First-principles data

Calculations on barium metaniobate (C2/m) with DFT (PBEsol) yield a bulk elastic modulus of 88 GPa. Calculations on Cu1 Ga1 Zr4 (I422) with PET-OMAD-S (machine-learned potential) yield a bulk elastic modulus of 100 GPa. Calculations on Cu5 Ta1 (Cmmm) with DFT (PBEsol) yield a bulk elastic modulus of 177 GPa. With PET-MAD-S 1.6 (machine-learned potential), we obtain for ordered KBr0.2I0.8 (I4/mmm) a bulk elastic modulus of 12 GPa.